Crystal; Symmetry; System; Method; Remark; Result
zincite (ZnO); -; iridium incorporated on the zinc sublattice (Ir_Zn), charge +1, spin 1, about Cs symmetry, nucleus: Zn with 4 O at 1.96 to 1.97 Å, 3.43 Å from the atom with the most spin, mean of 2 alike; r2SCAN on HSE06 geometries; -; "⁶⁷Zn quadrupolar coupling constant CQ 3.87 MHz; spin density integrated over the atom's Voronoi cell 0.010 electrons"
amorphous Si2N2O terminated with 1.7 NH2, 3.4 OH and 3.4 NH groups per nm²; -; etch step (*NH)2(*O)Si(OH) + H2O(g) + H2O(g) → (*NH)(*O)Si(OH)2 + *NH2 + H2O(g) (H2O breaking the Si-N back bond, with a second H2O as the proton's relay), Si site with initial bond lengths Si-O 1.62, 1.66 Å and Si-N 1.70, 1.73 Å, breaking the 1.73 Å bond, 1.18 nm² cell; r2SCAN+rVV10; "its edge-sharing tetrahedra may be unusually reactive; one patch of a glass that a learned potential made; one site of one small amorphous model; the surface is metastable, as it has a lower form"; zero-point contribution to ΔE_rxn from separated reactants to separated products 0.13 eV
borosilicate glass with an atomic ratio B:Si = 4:15 (modeled as Si30B8O72); -; reaction Si-O + NH3 → Si-NH2 + H-O of one molecule with one Si-O bond, scission of a representative 1.61 Å bond, with 4 O around the attacked silicon and 2 Si subtending 153° at the leaving oxygen; rev-vdW-DF2 on r2SCAN+rVV10 geometries; "the same calculation in r2SCAN+rVV10 missed its lab check on reaction energies; the glass is a bond-switching model"; energy of reaction from the separated gas molecule and glass, negative when energetically favored 0.94 eV
adsorbate-free anatase TiO2(101); -; ordered monolayer of the carboxylic acid C12H22O2 (R-COOH → RCOO* + H*, R = undec-10-enyl, H* on a surface anion), 2.58 molecules per square nanometre, with 1 in the computational cell; rev-vdW-DF2; "this kind of calculation missed its lab check; such changes were mostly too negative"; work function shift ΔΦ on coating (vacuum-level step, excluding band bending) -1.28 eV
otherwise hydrogen-terminated Ge(110) surface; -; "reaction GeH3* + H* → GeH2* + H2(g) (elimination from an adsorbed fragment; the group's H leaves with the other site's H) at two bonded surface atoms (Ge-GeH3 and Ge-H), lateral cell area of 1.36 nm²"; transition-state theory on HSE06-D3(BJ)//r2SCAN+rVV10 with a ωB97M-V cluster correction; not checked against measurements; "log10 of k in 1/s for the activated step at a temperature of 300 °C -6.3; log10 of k in 1/s for the activated step at a temperature of 400 °C -3.4; log10 of k in 1/s for the activated step at a temperature of 500 °C -1.3"
gas-phase dissociative electron attachment e⁻ + SiMe3(CH2tBu) → SiMe2(CH2tBu)⁻ + CH3; -; -; CCSD(T)//ωB97X-D3(BJ); not checked against measurements; 0 K thermochemical limit for the reaction 2.82 eV
Co-doped Cu(111) (one substitutional dopant, site 2.1 Å below the surface); -; -; r2SCAN+rVV10 on rescaled rev-vdW-DF2 geometries; "the same calculation in rev-vdW-DF2 missed its lab check on pure metals; its moment differs between functionals, so its structure may too; a lower magnetic state may have been missed; reference state: its moment differs between functionals, so its structure may too"; segregation energy ΔE_seg referenced to a like site 4.1 Å beneath the surface (negative values favour this site) 0.03 eV
CoSi; #198; isolated 0.76 nm thick (111) slab, F-covered top face (3 atoms per nm², ordered), Co termination cut 0.71 Å above the next Si layer, opposite face unlike it, 12 atomic planes, current along [10-1] at 300 K; PBEsol on rescaled r2SCAN geometries; "not checked against measurements; functionals differ widely on its moments"; "conductance per unit width in the ballistic limit 2.99 G₀/nm; Sharvin conductance per unit cross section GSh/A 0.305 ×10¹⁵ S/m²; ballistic conductance per area normalized to the bulk value 4.01; σ/σ_bulk (same constant τ) 3.01; majority-spin ballistic conductance fraction G_maj/(G_maj + G_min) 45 %; ballistic conductance normalized to the clean-film value in the same crystallographic direction 1.09"
clean TiN(100); -; "surface Ti atom (bonded to 5 N, and to Cl of the adsorbate; 0.1 Å below the adsorbate-free surface's top heavy atom; one of 2 alike) beside reacted SiMe2Cl2 (split into C2H6ClSi (on Ti) and Cl (on Ti)), surface concentration Γ = 0.86 nm⁻²"; PBEsol ΔSCF on r2SCAN+rVV10 geometries; "its lab check passed, but had no case like this; other products may be lower"; Ti 2p3/2 CLS relative to the substrate component 0.19 eV
substitutional Ga on the Ti site in amorphous Ru50Ti50; -; site-averaged; DFT-r2SCAN; "not checked against measurements; a learned potential made the glass; only 1 site gave a value"; substitution energy relative to bulk Ga and bulk Ti 0.05 eV
glassy In2O3; -; one H2 molecule, lowest-energy site in one cell, centered 2.08 Å from the nearest atom of the pristine glass, shortest contact H–O 1.89 Å; PBE0-D3(BJ) on r2SCAN+rVV10 geometries; "not checked against measurements; a learned potential made the glass; for the intact gas, which may also react with the glass"; incorporation energy relative to the isolated gas species (negative if bound) 0.29 eV
glassy As2Se3; -; reaction As-As + H2 → As-H + H-As of one molecule with one As-As bond, lowest-lying among such bonds considered; rev-vdW-DF2 on r2SCAN+rVV10 geometries; "the same calculation in r2SCAN+rVV10 missed its lab check on reaction energies; a learned potential made the glass"; energy of reaction from the separated gas molecule and glass, negative when energetically favored 0.27 eV